compound & space group & system & theory & remark & DOS within ~0.4 eV of E_F [states/eV per atom] & spin polarization near the Fermi level [%] & net spin magnetisation per cell [μ_B] & largest on-site spin moment [μ_B] \\
\hline
Heusler MnFe2Al & Fm-3m & Pt substituting for Al, 12.5% Pt & OFR2 & not the ground state & 0.907 & 57.10 & 19.05 & 2.255 \\